Simulation summary

| compound | system | method | remark | result |
|---|---|---|---|---|
| pristine (001) facet of monoclinic-phase HfO2 | ordered monolayer of the carboxylic acid C19H38O2 (R-COOH → RCOO* + H*, R = octadecyl, H* on a surface anion) | rev-vdW-DF2 | not checked against measurements; a small difference, which magnifies errors; at one density or more, includes a rearrangement of the surface | grafting energy per additional molecule between grafting densities of 2.53 and 3.79 nm⁻² (negative = favourable) -3.7 eV |
| second intermediate in the aqueous cleavage of the Si-O bond of Si(CH2Cl)(OH)2-OSiH3 (a cluster model of a low-k film or a silane's monolayer) by HF | 3 further explicit waters, etchant at 1 mol/L, associative path; at this point: adduct | ωB97M-V/SMD//B3LYP-D4 | - | Si–O(leaving group) Wiberg bond index 0.35; q_IAO(central Si) 1.83 e; IAO charge on the leaving O -0.85 e; Wiberg bond index (WBI) for the new Si-F bond 0.52 |
| lanthanum-doped tetragonal HfO2 (P42/nmc), 6.25% of cation sites, with O vacancies on 1.56% (compensating) plus 3.12% (uncompensated) of O sites | fully relaxed Hf30La2O61 supercell, one special quasi-random structure | r²SCAN+rVV10 | not checked against measurements; the tetragonal cell is distorted, and is tetragonal only on average | shortest axis of the pseudocubic unit cell 5.105 angstrom; middle pseudocubic lattice parameter 5.107 angstrom; longest pseudocubic lattice parameter 5.143 angstrom |
| ZnO | Ru substitutional on Zn, charge +1, spin 5/2, about C3v symmetry, nucleus: Zn with 4 O at 1.95 to 2.02 Å, 3.29 Å from the atom with the most spin, mean of 3 alike | hybrid DFT (HSE06) | the isotropic part lacks core polarization | zinc-67 hyperfine interaction along the principal axis of weakest coupling -0.08 MHz; intermediate-magnitude principal value of the ⁶⁷Zn hyperfine tensor 0.22 MHz; ⁶⁷Zn principal hyperfine coupling constant (largest in magnitude) 0.65 MHz |